Calculations on OH⁻-mediated Si–O bond scission in the SiO2 model cluster SiF3-OSiF3 in water (3 added explicit waters, c(etchant) = 1 mol/L, along the associative path) with r²SCAN-D4/SMD//B3LYP-D4 (remark: this method missed its lab check) yield a Gibbs energy of the reactant complex relative to the separated reactants (25 °C) of 40.1 kJ/mol, a Gibbs energy of the intermediate relative to the separated reactants (adduct, 25 °C) of -96.8 kJ/mol, a Gibbs energy of the second transition state relative to the separated reactants (Si-O breaks, 25 °C) of -54.9 kJ/mol and a Gibbs energy of the product complex relative to the separated reactants (25 °C) of -96.7 kJ/mol.
With PBEsol ΔSCF on HSE06 geometries, we obtain for an Al atom (bonded to 5 O at 1.80 to 1.90 Å; 4.0 Å into the amorphous Al2O3 from the interface) in a stack of orthorhombic HfO2(100) slab supported on non-crystalline Al2O3 (remark: atoms' shifts narrowly missed their lab check; one small model of the interface; the frozen core made Al's shifts 12% off in test molecules) a core-level Al 2p binding-energy shift (relative to the mean line inside the amorphous Al2O3) of -0.27 eV, an initial-state part of the Al 2p shift (relative to the mean line inside the amorphous Al2O3) of -0.27 eV and a final-state (screening) part of the Al 2p shift (relative to the mean line inside the amorphous Al2O3) of 0.00 eV.
With HSE06 on r²SCAN geometries, we obtain for an O atom (neighbours Ga at 1.82 Å (which has 4 O), Zn at 1.89 Å (4 O), Zn at 1.92 Å (3 O); 2.69 Å from the defect) at interstitial H (charge 0; as H on metal; nearest metals Zn at 1.6 Å, Zn at 2.1 Å, Zn at 2.8 Å, Zn at 3.2 Å and In at 3.3 Å) in amorphous InGaZnO_x (In/Ga/Zn molar ratio 1/1/2) (remark: a learned potential made the glass; the structure isn't a minimum in HSE06; this form is never the stable one in HSE06) an isotropic ¹⁷O hyperfine coupling of -43.5 MHz, a principal ¹⁷O hyperfine value (smallest in size) of -31.2 MHz, a principal ¹⁷O hyperfine value (middle in size) of -31.3 MHz and a principal ¹⁷O hyperfine value (largest in size) of -68.1 MHz.
Calculations on an ordinary near-interfacial Si–Si bond in a SiO2-on-Si0.75Ge0.25(001) stack (Si0.75Ge0.25 strained to a∥ = a_Si) (depth in Si0.75Ge0.25 = 1.6 Å relative to interface 1, first-shell neighbours 1×O, 3×Si) with HISS (remark: one site in one model; one charge is only metastable; the same calculation in HSE06 missed its lab check) yield a transition level above valence band of Si0.75Ge0.25 (+2/+1) of -0.19 eV, a transition level above valence band of Si0.75Ge0.25 (+2/0) of -0.61 eV and a transition level above valence band of Si0.75Ge0.25 (+1/0) of -1.02 eV.
With BEEF-vdW on rev-vdW-DF2 geometries, we obtain for an ordered monolayer of the thiol C18H38S (R-SH → RS* + ½ H2, R = octadecyl) on bare Pt(111) surface (packing density 3.75 molecules/nm², 1 per supercell) (remark: this kind of calculation missed its lab check; such changes were mostly too negative) a change in work function on coating of -1.93 eV.
With r²SCAN+rVV10, we obtain for AlMeCl2 adsorbed on bare TiN(100) (non-dissociative adsorption, θ = 0.86 nm⁻²) a net Bader charge on the adsorbate of 0.00 e and a work function change on adsorption of 0.68 eV.
Calculations on indium-doped wurtzite Ga0.75Sc0.25N (12.5% of cation sites) (fully relaxed, single Ga30Sc12In6N48 SQS) with r²SCAN+rVV10 yield a mean Born effective charge of N (perpendicular to c) of -2.79 e and a mean Born effective charge of N (along c) of -2.94 e.
With r²SCAN on r²SCAN+rVV10 geometries, we obtain for the reaction Si-O + H2O → Si-OH + H-O of one molecule with one Si-O bond in non-crystalline SiOCN with 11 atom % H (represented by Si40O40N18C10H14) (attack on Si bonded to 3 O and 1 N, cleaving one typical 1.62 Å bond to O that bridges 2 Si at 120°) (remark: the same calculation in r2SCAN+rVV10 missed its lab check on reaction energies; the glass is a bond-switching model; the attacked bond doesn't fully break) a reaction energy (from the free gas and the empty glass, negative if favourable) of 1.16 eV.